Relaxed structures from a DFT study of Co on Si's site at the 90° Shockley partial in Si (Fd-3m)

They can include metastable forms and reference structures, such as a clean host or a free molecule. Learned potentials proposed many of the starting structures, and made any amorphous part.

The defect in the dipole's cell (CoSi575, net moment 1 μB), relaxed in r2SCAN:
576
Lattice="18.8602 -18.9094 0.0129 21.0645 18.9094 -0.0214 0 0 15.3992" pbc="T T T"
Si 19.645 -16.152 0.023
Si 21.832 -15.347 0.021
Si 15.065 -13.013 0.014
Si 21.739 -12.989 0.015
Si 17.286 -12.21 0.016
Si 23.923 -12.156 0.013
Si 10.544 -9.891 0.009
Si 17.258 -9.845 0.012
Si 23.901 -9.813 0.009
Si 19.484 -9.055 0.011
Si 19.518 -6.695 0.011
Si 26.133 -6.686 0
Si 8.26 -5.889 0.009
Si 15.066 -5.906 0.004
Si 21.746 -5.901 0.007
Si 28.346 -5.914 0.022
Si 28.396 -3.565 0.027
Si 34.828 -3.646 -0.001
Si 15.166 -3.538 0.003
Si 21.852 -3.543 0.007
Si 3.685 -2.758 0.021
Si 17.439 -2.761 0.004
Si 24.087 -2.749 -0.001
Si 17.735 -0.41 0.012
Si 1.09 0.395 0.034
Si 20.249 2.745 0.005
Si 34.053 2.671 0.03
Si 7.34 2.792 0.002
Si 13.74 2.895 0.017
Si 22.495 3.544 0.005
Si 36.247 3.536 0.013
Si 15.949 3.606 0.006
Si 29.346 5.805 -0.013
Si 16.01 5.943 0.009
Si 22.608 5.902 0.001
Si 31.592 6.609 -0.011
Si 18.222 6.709 0.002
Si 24.85 6.681 0.002
Si 24.887 9.047 0.001
Si 11.642 9.071 -0.009
Si 18.246 9.054 0.005
Si 13.847 9.834 0.025
Si 20.455 9.846 -0.002
Si 27.121 9.831 0.013
Si 20.425 12.201 -0.002
Si 27.101 12.205 0.001
Si 16.03 12.932 -0.006
Si 22.633 12.993 -0.005
Si 22.543 15.351 -0.005
Si 18.125 16.121 -0.004
Si 30.611 -2.822 0.146
Si 3.355 -0.398 0.083
Si 7.633 0.429 0.072
Si 13.828 12.169 0.057
Si 13.347 0.612 0.263
Si 31.189 -0.579 0.658
Si 11.134 0.617 1.255
Si 33.378 -0.614 1.679
Si 11.72 -3.432 1.804
Si 10.575 2.869 1.76
Si 18.42 -12.992 1.939
Si 25.024 -12.955 1.924
Si 13.89 -12.268 1.937
Si 20.628 -12.198 1.937
Si 13.889 -9.874 1.928
Si 20.596 -9.842 1.933
Si 27.187 -9.812 1.907
Si 9.429 -9.058 1.936
Si 16.129 -9.07 1.939
Si 29.404 -9.085 1.926
Si 22.805 -9.039 1.934
Si 29.402 -6.763 1.933
Si 16.165 -6.693 1.941
Si 22.835 -6.689 1.932
Si 9.435 -6.649 1.926
Si 18.412 -5.911 1.937
Si 25.051 -5.903 1.925
Si 11.686 -5.834 1.867
Si 25.144 -3.551 1.925
Si 4.837 -3.535 1.95
Si 18.517 -3.547 1.94
Si 33.763 -2.904 1.939
Si 20.769 -2.753 1.929
Si 14.056 -2.706 1.907
Si 21.042 -0.401 1.913
Si 27.619 -0.419 1.877
Si 23.312 0.391 1.863
Si 37.728 0.398 1.928
Si 23.612 2.739 1.913
Si 30.366 2.656 1.934
Si 4.078 2.762 1.937
Si 16.96 2.755 1.937
Si 32.728 3.367 1.916
Si 19.186 3.544 1.933
Si 25.904 3.495 1.907
Si 6.228 3.611 1.906
Si 12.708 3.733 1.921
Si 32.714 5.782 1.913
Si 19.291 5.899 1.928
Si 25.978 5.868 1.914
Si 12.73 6.041 1.93
Si 28.243 6.611 1.941
Si 14.945 6.744 1.934
Si 21.515 6.696 1.926
Si 8.341 6.774 1.863
Si 28.265 9.016 1.926
Si 14.95 9.072 1.946
Si 21.552 9.055 1.926
Si 17.152 9.844 1.931
Si 23.777 9.846 1.924
Si 17.122 12.185 1.933
Si 23.756 12.21 1.924
Si 19.314 12.983 1.925
Si 25.979 13.009 1.926
Si 19.223 15.332 1.923
Si 21.406 16.14 1.92
Si 21.096 18.499 1.934
Si 16.336 -16.154 1.954
Si 18.532 -15.347 1.951
Si 31.592 -5.992 2.016
Si 27.361 -2.775 1.954
Si 7.061 -2.708 1.956
Si 14.527 -0.376 2.009
Si 4.485 0.415 2.003
Si 16.744 0.399 1.96
Si 31.577 -3.662 2.089
Si 6.797 -0.34 2.107
Si 29.82 0.352 2.301
Si 11.233 -0.344 3.462
Si 34.268 0.335 3.692
Si 9.467 3.687 3.696
Si 26.089 -9.063 3.84
Si 12.774 -9.04 3.845
Si 12.792 -6.639 3.824
Si 24.078 -2.755 3.847
Si 10.661 -2.653 3.752
Si 24.298 -0.401 3.82
Si 36.578 -0.421 3.794
Si 26.518 0.375 3.77
Si 33.978 2.699 3.828
Si 13.68 2.783 3.827
Si 22.519 3.539 3.842
Si 36.205 3.526 3.839
Si 22.624 5.902 3.844
Si 9.448 6.013 3.765
Si 31.606 6.623 3.848
Si 24.87 6.683 3.839
Si 24.908 9.058 3.841
Si 27.15 9.851 3.846
Si 27.148 12.246 3.842
Si 22.622 12.984 3.846
Si 22.526 15.34 3.844
Si 18.115 16.142 3.843
Si 19.652 -16.147 3.876
Si 21.836 -15.341 3.874
Si 15.061 -13.018 3.859
Si 21.733 -12.99 3.864
Si 17.285 -12.218 3.863
Si 23.925 -12.19 3.858
Si 10.546 -9.882 3.859
Si 17.261 -9.853 3.859
Si 23.89 -9.847 3.856
Si 19.486 -9.062 3.859
Si 19.521 -6.702 3.857
Si 26.095 -6.735 3.85
Si 28.309 -6.029 3.855
Si 15.053 -5.875 3.863
Si 21.746 -5.904 3.856
Si 8.324 -5.812 3.861
Si 28.335 -3.721 3.862
Si 34.825 -3.616 3.89
Si 15.127 -3.497 3.869
Si 21.851 -3.548 3.851
Si 8.314 -3.395 3.853
Si 3.661 -2.766 3.865
Si 17.421 -2.746 3.866
Si 3.343 -0.405 3.874
Si 17.721 -0.395 3.921
Si 1.113 0.405 3.853
Si 13.429 0.424 3.901
Si 19.992 0.394 3.872
Si 20.268 2.746 3.853
Si 26.985 2.703 3.861
Si 7.295 2.894 3.858
Si 29.325 3.421 3.935
Si 15.895 3.556 3.856
Si 29.352 5.816 3.899
Si 15.986 5.909 3.858
Si 18.202 6.686 3.851
Si 11.639 6.78 3.852
Si 18.235 9.035 3.851
Si 11.635 9.101 3.859
Si 13.852 9.828 3.876
Si 20.443 9.836 3.851
Si 13.838 12.154 3.908
Si 20.416 12.191 3.85
Si 16.023 12.953 3.866
Si 30.467 -2.854 4.027
Si 7.706 0.604 4.124
Si 29.913 -0.601 4.523
Si 9.909 0.608 5.124
Si 27.698 -0.601 5.522
Si 10.444 2.854 5.628
Si 11.711 -3.44 5.738
Si 33.419 -0.43 5.722
Si 37.705 0.393 5.712
Si 8.355 6.754 5.715
Si 21.11 18.508 5.747
Si 16.295 -16.159 5.792
Si 18.505 -15.359 5.796
Si 18.41 -13 5.792
Si 25.022 -12.941 5.797
Si 13.936 -12.214 5.785
Si 20.62 -12.208 5.79
Si 20.586 -9.852 5.787
Si 13.913 -9.838 5.771
Si 27.193 -9.822 5.761
Si 9.429 -9.056 5.787
Si 16.148 -9.053 5.782
Si 22.795 -9.057 5.781
Si 29.398 -9.056 5.795
Si 9.434 -6.654 5.784
Si 16.18 -6.685 5.778
Si 22.818 -6.71 5.782
Si 29.397 -6.733 5.804
Si 31.6 -5.988 5.845
Si 18.425 -5.908 5.781
Si 25.029 -5.937 5.776
Si 11.681 -5.839 5.763
Si 4.824 -3.553 5.779
Si 25.094 -3.6 5.778
Si 18.533 -3.548 5.779
Si 27.304 -2.885 5.768
Si 20.784 -2.751 5.779
Si 33.708 -2.793 5.788
Si 7.033 -2.712 5.771
Si 14.018 -2.699 5.818
Si 21.066 -0.402 5.789
Si 4.326 0.409 5.824
Si 16.586 0.406 5.845
Si 23.306 0.403 5.77
Si 16.947 2.749 5.782
Si 4.082 2.773 5.786
Si 23.6 2.753 5.775
Si 19.182 3.537 5.772
Si 25.877 3.528 5.773
Si 32.854 3.503 5.791
Si 6.237 3.633 5.803
Si 12.655 3.588 5.754
Si 12.699 5.934 5.763
Si 19.289 5.896 5.774
Si 25.968 5.893 5.773
Si 32.779 5.875 5.775
Si 14.91 6.703 5.783
Si 21.516 6.686 5.768
Si 28.225 6.66 5.798
Si 14.931 9.045 5.799
Si 21.553 9.046 5.77
Si 28.256 9.045 5.78
Si 17.143 9.814 5.776
Si 23.778 9.834 5.767
Si 17.123 12.154 5.774
Si 23.752 12.198 5.766
Si 19.308 12.985 5.772
Si 25.974 12.991 5.765
Si 19.222 15.342 5.769
Si 21.409 16.145 5.768
Si 31.578 -3.664 5.904
Si 6.533 -0.376 5.884
Si 14.264 -0.336 5.946
Si 30.629 2.683 5.885
Si 31.233 0.378 6.18
Si 9.817 -0.375 7.309
Si 26.781 0.341 7.543
Si 10.411 -2.685 7.596
Si 24.456 -0.406 7.64
Si 34.521 0.37 7.61
Si 9.464 3.68 7.588
Si 9.44 6.004 7.642
Si 19.641 -16.151 7.721
Si 21.829 -15.347 7.721
Si 15.066 -13.003 7.718
Si 21.737 -12.989 7.716
Si 17.288 -12.207 7.719
Si 23.921 -12.157 7.714
Si 10.547 -9.873 7.717
Si 17.26 -9.841 7.714
Si 23.898 -9.815 7.71
Si 12.783 -9.06 7.699
Si 19.486 -9.054 7.713
Si 26.106 -9.031 7.687
Si 12.814 -6.674 7.675
Si 19.52 -6.693 7.712
Si 26.129 -6.69 7.702
Si 8.262 -5.891 7.709
Si 15.069 -5.901 7.705
Si 21.748 -5.9 7.709
Si 28.341 -5.919 7.725
Si 28.389 -3.573 7.733
Si 34.815 -3.638 7.684
Si 8.189 -3.515 7.699
Si 15.168 -3.534 7.704
Si 21.856 -3.541 7.709
Si 3.685 -2.758 7.718
Si 17.442 -2.759 7.704
Si 24.092 -2.748 7.701
Si 17.738 -0.408 7.712
Si 36.73 -0.415 7.667
Si 1.091 0.396 7.731
Si 19.977 0.396 7.693
Si 20.251 2.746 7.7
Si 27.022 2.702 7.668
Si 34.004 2.701 7.728
Si 7.341 2.792 7.702
Si 13.74 2.895 7.715
Si 22.499 3.543 7.695
Si 36.217 3.541 7.712
Si 15.948 3.607 7.704
Si 29.354 5.834 7.716
Si 16.01 5.944 7.707
Si 22.609 5.901 7.697
Si 31.606 6.635 7.702
Si 11.643 6.748 7.684
Si 18.221 6.708 7.7
Si 24.852 6.681 7.696
Si 24.889 9.047 7.697
Si 11.641 9.072 7.692
Si 18.247 9.054 7.703
Si 13.845 9.837 7.727
Si 20.454 9.846 7.695
Si 27.123 9.831 7.704
Si 20.425 12.201 7.694
Si 27.103 12.205 7.696
Si 16.024 12.939 7.688
Si 22.633 12.994 7.692
Si 22.543 15.352 7.692
Si 18.11 16.131 7.691
Si 3.356 -0.398 7.781
Si 7.634 0.429 7.771
Si 29.33 3.442 7.769
Si 13.825 12.172 7.761
Si 30.601 -2.836 7.867
Si 13.348 0.612 7.962
Si 31.135 -0.589 8.376
Si 11.134 0.617 8.955
Si 33.348 -0.616 9.365
Si 11.72 -3.431 9.506
Si 10.576 2.869 9.459
Si 16.323 -16.156 9.646
Si 18.524 -15.349 9.648
Si 18.418 -12.993 9.642
Si 25.025 -12.954 9.624
Si 13.887 -12.268 9.642
Si 20.626 -12.198 9.639
Si 13.888 -9.874 9.632
Si 20.596 -9.842 9.635
Si 27.188 -9.81 9.608
Si 9.429 -9.056 9.645
Si 16.128 -9.07 9.641
Si 29.404 -9.082 9.629
Si 22.805 -9.039 9.636
Si 29.403 -6.759 9.637
Si 16.165 -6.693 9.642
Si 22.836 -6.688 9.634
Si 9.436 -6.648 9.631
Si 18.412 -5.911 9.638
Si 25.052 -5.901 9.627
Si 11.686 -5.833 9.57
Si 4.837 -3.535 9.647
Si 18.518 -3.546 9.64
Si 25.145 -3.55 9.63
Si 33.757 -2.903 9.627
Si 20.769 -2.752 9.63
Si 14.056 -2.706 9.608
Si 21.046 -0.401 9.612
Si 27.614 -0.415 9.593
Si 23.318 0.391 9.564
Si 37.722 0.397 9.614
Si 23.602 2.741 9.609
Si 4.079 2.762 9.634
Si 16.96 2.755 9.633
Si 19.185 3.544 9.628
Si 25.886 3.501 9.6
Si 6.229 3.612 9.605
Si 12.709 3.732 9.621
Si 32.71 5.786 9.628
Si 19.291 5.899 9.625
Si 25.972 5.874 9.611
Si 12.731 6.04 9.63
Si 28.228 6.643 9.642
Si 14.946 6.743 9.633
Si 21.515 6.696 9.622
Si 8.341 6.775 9.563
Si 28.257 9.036 9.628
Si 14.951 9.071 9.644
Si 21.553 9.055 9.622
Si 17.153 9.845 9.627
Si 23.777 9.846 9.62
Si 17.122 12.186 9.625
Si 23.756 12.21 9.62
Si 19.314 12.984 9.62
Si 25.98 13.009 9.622
Si 19.22 15.333 9.613
Si 21.404 16.141 9.615
Si 21.092 18.499 9.627
Si 31.593 -5.991 9.727
Si 27.361 -2.77 9.659
Si 7.061 -2.708 9.655
Si 14.527 -0.376 9.709
Si 4.486 0.415 9.701
Si 16.744 0.4 9.659
Si 32.716 3.371 9.655
Si 31.575 -3.661 9.806
Si 6.798 -0.34 9.807
Si 30.355 2.677 9.811
Si 29.805 0.365 10.042
Si 11.233 -0.343 11.162
Si 34.281 0.308 11.374
Si 9.467 3.687 11.395
Si 12.767 -9.051 11.55
Si 26.097 -9.05 11.54
Si 12.789 -6.646 11.526
Si 24.076 -2.753 11.548
Si 10.66 -2.652 11.453
Si 24.3 -0.4 11.525
Si 36.589 -0.431 11.486
Si 1.112 0.404 11.547
Si 26.517 0.384 11.486
Si 20.26 2.746 11.55
Si 33.987 2.66 11.535
Si 13.681 2.783 11.527
Si 22.507 3.541 11.536
Si 36.209 3.513 11.546
Si 22.618 5.904 11.542
Si 9.448 6.013 11.464
Si 18.204 6.686 11.55
Si 24.863 6.688 11.537
Si 18.236 9.036 11.548
Si 24.904 9.062 11.54
Si 20.444 9.835 11.548
Si 27.143 9.864 11.547
Si 20.417 12.19 11.546
Si 27.144 12.254 11.543
Si 22.623 12.983 11.544
Si 22.525 15.339 11.54
Si 18.123 16.134 11.539
Si 19.654 -16.147 11.57
Si 21.838 -15.339 11.571
Si 15.052 -13.033 11.563
Si 21.737 -12.987 11.563
Si 17.278 -12.225 11.565
Si 23.929 -12.185 11.558
Si 10.542 -9.898 11.569
Si 17.256 -9.86 11.561
Si 23.897 -9.839 11.556
Si 19.482 -9.065 11.56
Si 19.519 -6.705 11.557
Si 26.109 -6.717 11.552
Si 28.326 -5.999 11.558
Si 15.05 -5.88 11.564
Si 21.744 -5.904 11.556
Si 8.323 -5.809 11.562
Si 28.36 -3.68 11.57
Si 34.832 -3.621 11.576
Si 15.125 -3.5 11.57
Si 21.849 -3.549 11.552
Si 8.313 -3.393 11.554
Si 3.66 -2.767 11.563
Si 17.418 -2.747 11.566
Si 3.343 -0.406 11.57
Si 17.719 -0.396 11.62
Si 13.429 0.424 11.6
Si 19.99 0.394 11.57
Si 26.945 2.724 11.563
Si 7.295 2.895 11.557
Si 15.897 3.555 11.555
Si 29.316 5.84 11.599
Si 15.988 5.908 11.557
Si 31.585 6.598 11.564
Si 11.64 6.779 11.552
Si 11.637 9.099 11.559
Si 13.855 9.822 11.577
Si 13.843 12.146 11.608
Si 16.027 12.949 11.56
Si 30.493 -2.791 11.747
Si 7.706 0.604 11.823
Si 29.245 3.463 11.791
Si 29.956 -0.494 12.288
Si 9.909 0.609 12.824
Si 27.718 -0.573 13.241
Si 10.444 2.854 13.327
Si 11.71 -3.441 13.438
Si 33.479 -0.471 13.423
Si 37.713 0.385 13.408
Si 8.356 6.755 13.414
Si 21.116 18.506 13.444
Si 16.31 -16.166 13.491
Si 18.515 -15.361 13.494
Si 18.412 -13.002 13.491
Si 25.023 -12.94 13.496
Si 13.891 -12.279 13.485
Si 20.621 -12.207 13.489
Si 13.888 -9.882 13.471
Si 20.588 -9.851 13.486
Si 27.195 -9.82 13.46
Si 9.424 -9.058 13.487
Si 16.129 -9.079 13.482
Si 22.797 -9.054 13.48
Si 29.4 -9.054 13.493
Si 9.432 -6.655 13.484
Si 16.168 -6.704 13.478
Si 22.822 -6.706 13.481
Si 29.402 -6.73 13.502
Si 31.606 -5.989 13.54
Si 18.415 -5.918 13.48
Si 25.033 -5.928 13.475
Si 11.679 -5.84 13.462
Si 4.821 -3.552 13.48
Si 18.526 -3.557 13.478
Si 25.1 -3.591 13.477
Si 27.309 -2.861 13.47
Si 20.777 -2.757 13.478
Si 33.734 -2.823 13.493
Si 7.031 -2.711 13.47
Si 14.016 -2.7 13.517
Si 21.057 -0.406 13.488
Si 4.323 0.408 13.523
Si 16.585 0.405 13.544
Si 23.295 0.401 13.469
Co 30.599 2.63 13.504
Si 16.948 2.749 13.483
Si 4.082 2.773 13.484
Si 23.572 2.753 13.475
Si 32.798 3.304 13.519
Si 19.182 3.537 13.474
Si 25.834 3.534 13.471
Si 6.237 3.633 13.501
Si 12.656 3.587 13.454
Si 32.718 5.75 13.479
Si 12.7 5.933 13.462
Si 19.289 5.896 13.474
Si 25.955 5.899 13.473
Si 14.912 6.699 13.483
Si 21.516 6.687 13.47
Si 28.207 6.683 13.499
Si 14.935 9.04 13.499
Si 21.552 9.047 13.471
Si 28.246 9.06 13.483
Si 17.145 9.813 13.476
Si 23.777 9.834 13.469
Si 17.126 12.154 13.473
Si 23.751 12.198 13.467
Si 19.312 12.98 13.471
Si 25.972 12.993 13.468
Si 19.227 15.335 13.467
Si 21.413 16.143 13.467
Si 31.592 -3.664 13.597
Si 6.531 -0.375 13.583
Si 14.263 -0.337 13.646
Si 31.389 0.486 13.907
Si 9.816 -0.374 15.008
Si 26.761 0.346 15.242
Si 10.41 -2.684 15.295
Si 24.445 -0.408 15.339
Si 34.565 0.345 15.32
Si 26.998 2.705 15.345
Si 29.312 3.403 15.27
Si 9.464 3.68 15.287
Si 9.44 6.004 15.341
Si 12.777 -9.072 15.394
Si 26.108 -9.028 15.385
Si 12.811 -6.682 15.372
Si 8.187 -3.514 15.398
Si 36.765 -0.427 15.374
Si 19.973 0.395 15.393
Si 11.644 6.747 15.382
